## amorphous-phase InGaZnO4, In atom (neighbours O at 2.09, 2.11, 2.12, 2.13 and 2.15 Å; nearest metal Ga at 2.93 Å; 2.5 Å from the defect) at an O vacancy (charge +1; the missing O was bonded to 1 In, 1 Ga and 2 Zn; nearest metals Ga at 1.9 Å, Zn at 2.0 Å, In at 2.5 Å, Zn at 2.6 Å and Zn at 3.3 Å)
HSE06 on r²SCAN geometries results
remark: not checked against measurements; a learned potential made the glass; it may ionize in a larger cell; this method's Ga and In couplings were 30 to 70% too small in two measured radicals; the isotropic part lacks core polarization; this form is never the stable one in HSE06
isotropic ¹¹⁵In hyperfine coupling: 216 MHz
principal ¹¹⁵In hyperfine value (smallest in size): 209 MHz
principal ¹¹⁵In hyperfine value (middle in size): 209 MHz
principal ¹¹⁵In hyperfine value (largest in size): 231 MHz